Computed values

r2SCAN+rVV10 gives Mn_2 on clean TiC(100) (lowest-energy flat-lying configuration) a smallest Mn-Mn separation within the cluster of 2.62 Å, a closest contact with a surface C atom of 1.97 Å, a sum of the Bader charges of the cluster atoms of 0.74 e, a net spin magnetisation of the cluster by Hirshfeld partitioning of 9.0 μ_B and a metal–support adhesion energy of the whole cluster, with the free cluster held in its adsorbed shape (positive if bound) of 4.35 eV. r2SCAN+rVV10 predicts that 5-atom Mn nucleus on an Ir(111) substrate (lowest-energy flat-lying configuration) has a smallest Mn-Mn separation within the cluster of 2.80 Å, a closest contact with a surface Ir atom of 2.51 Å, a sum of the Bader charges of the cluster atoms of 2.88 e, a net spin magnetisation of the cluster by Hirshfeld partitioning of 4.6 μ_B and a metal–support adhesion energy of the whole cluster, with the free cluster held in its adsorbed shape (positive if bound) of 15.53 eV. r2SCAN+rVV10 predicts that a 6-atom Mn cluster on bare NiAl(110) (lowest heaped or upright form) (remark: its magnetic state differs between methods) has a smallest Mn-Mn separation within the cluster of 2.24 Å, a closest contact with a surface Al atom of 2.43 Å, a sum of the Bader charges of the cluster atoms of 0.60 e, a net spin magnetisation of the cluster by Hirshfeld partitioning of 21.0 μ_B and a metal–support adhesion energy of the whole cluster, with the free cluster held in its adsorbed shape (positive if bound) of 11.33 eV. r2SCAN+rVV10 predicts that a 2-atom Mn cluster on W(110), with half a layer of O in threefold hollows (2×1) (lowest form found, including any reaction with the surface) (remark: it reacts with the surface, and a lower structure may well be missing) has a smallest Mn-Mn separation within the cluster of 2.57 Å, a closest contact with a surface O atom of 2.04 Å, a sum of the Bader charges of the cluster atoms of 1.28 e, a net spin magnetisation of the cluster by Hirshfeld partitioning of 0.5 μ_B and a metal–support adhesion energy of the whole cluster, with the free cluster held in its adsorbed shape (positive if bound) of 5.19 eV. r2SCAN+rVV10 gives Mn_6/ZnO(101̄0) (wurtzite, bare surface) (energetically best mounded or standing shape) a smallest Mn-Mn separation within the cluster of 2.65 Å, a closest contact with a surface O atom of 1.98 Å, a sum of the Bader charges of the cluster atoms of 3.02 e, a net spin magnetisation of the cluster by Hirshfeld partitioning of 9.0 μ_B and a metal–support adhesion energy of the whole cluster, with the free cluster held in its adsorbed shape (positive if bound) of 9.49 eV.